[DFT (r2SCAN)] hexagonal VSSe (P63mc), at the lattice parameters of MoSSe: magnetic moment = 0.32 μB per atom
[DFT (PBEsol)] WMn (R-3m) (remark: not the ground state): magnetic moment = 0.73 μB per atom
[DFT (PBE)] La2YCr2Pb7 (Cmmm): magnetic moment = 0.61 μB per atom
[DFT-LDA] MnFePt2 (Pmmm): magnetic moment = 0.00 μB per atom
[optB88-vdW] trigonal ZnMnS2 (P-3m1) (remark: not the ground state): magnetic moment = 1.23 μB per atom
[DFT (PBEsol)] tetragonal VBiPb2O6 (P4/mmm) (remark: not the ground state): magnetic moment = 0.11 μB per atom
[DFT-LDA] monoclinic TiWV2O8 (Pm), at the lattice parameters of Hf2WTiO8: magnetic moment = 0.29 μB per atom
[DFT (PBE)] HfTaFe4 (P-3m1): magnetic moment = 0.92 μB per atom
[DFT (r2SCAN)] tetragonal CrTaN2 (P4/mmm): magnetic moment = 0.71 μB per atom
[DFT (r2SCAN)] hexagonal FeInMg4O7 (P63/mmc): magnetic moment = 0.38 μB per atom
[BLYP] orthorhombic IrCo5MoW (Amm2): magnetic moment = 0.23 μB per atom
[DFT (PBE)] hexagonal Ga3CoLu8 (P63mc): magnetic moment = 0.00 μB per atom
[DFT-LDA] L12 PtFe3: magnetic moment = 0.00 μB per atom; vs experimental value: saturation moment per atom = 2.24 μB (Cu3Au type, 0 K, ordered state)
[DFT (PBEsol)] hexagonal MnNbSi (P-62m), +3% biaxial (0001) strain at constant perpendicular cell length: magnetic moment = 0.22 μB per atom
[vdW-DF2] hexagonal ZrVSe4 (P-6m2), at the lattice parameters of VReSe4: magnetic moment = 0.15 μB per atom
[rev-vdW-DF2] MnP-type FeP (Pnma), +2% biaxial strain in the (001) plane (remark: not the ground state): magnetic moment = 0.20 μB per atom
[DFT (PBE)] cubic manganese (Mn) (Im-3m): magnetic moment = 0.82 μB per atom
[DFT (r2SCAN)] hexagonal ZnCo (P-6m2), under biaxial strain of +0.75% in the (0001) plane: magnetic moment = 0.86 μB per atom
[DFT (PBE)] monoclinic Ni2PtFe (P2/m): magnetic moment = 1.13 μB per atom
[PW91] cubic PtNi3 (Pm-3m), at the lattice parameters of Ni3Fe (remark: doubtful): magnetic moment = 0.52 μB per atom; vs experimental value: unstrained PtNi3 (Cu3Au type (L1_2), ordered, Pm-3m): saturation moment per atom = 0.38 μB (annealed, ordered; extrapolated to 0 K)
[DFT (PBEsol)] rhombohedral Mn4CdS5 (R-3m), under biaxial strain of +1.5% in the (0001) plane: magnetic moment = 1.71 μB per atom
[DFT (PBEsol)] Fe2PtNi (Cmmm), +3% biaxial strain in the (010) plane: magnetic moment = 1.64 μB per atom
[DFT (r2SCAN)] trigonal SnEuNSb (P3m1): magnetic moment = 1.75 μB per atom
[DFT (r2SCAN)] monoclinic Bi2MnSe4 (C2/m), under biaxial strain of -0.5% in the (001) plane: magnetic moment = 0.71 μB per atom
[AM05] tetragonal Pt3Fe3TaSc (P-4m2), under biaxial strain of +2% in the (001) plane: magnetic moment = 0.71 μB per atom
[DFT (PBEsol)] tetragonal NiCo5Fe4 (P4/mmm): magnetic moment = 1.97 μB per atom
[PBE+U] orthorhombic CoFeCdO4 (Imma): magnetic moment = 0.00 μB per atom
[vdW-DF-C09] monoclinic CuCo7 (C2/m), ε_[001] = +0.5%, uniaxial: magnetic moment = 1.40 μB per atom
[rSCAN] trigonal NiCo2Fe3 (P-3m1): magnetic moment = 2.23 μB per atom
[DFT-LDA] rhombohedral PdCo (R-3m), pressure: 3 GPa: magnetic moment = 1.08 μB per atom; vs experimental value: PdCo (phase not stated) at ambient pressure: saturation moment per atom = 1.16 μB
[DFT (PBEsol)] tetragonal HgMnTe2 (P-4m2) (remark: not the ground state): magnetic moment = 1.23 μB per atom
[DFT-LDA] orthorhombic Sn2CoNi5 (Amm2), pressure: 5 GPa: magnetic moment = 0.00 μB per atom